Computed values

compound	theory	remark	surface reaction energy ΔE, each adsorbate in its own cell [eV]
surface reaction CHCCHCCHCHO_ads → CHCCHCCHCO_ads + H_ads on single-crystal Ru(0001)	r2SCAN+rVV10//rev-vdW-DF2	not checked against measurements	-0.47
MoOCl<sub>4</sub>* + Al* → MoOCl<sub>3</sub>* + AlCl* step on the (110) surface of Mo	RPBE//rev-vdW-DF2	this method puts whole depositions too far uphill	-0.96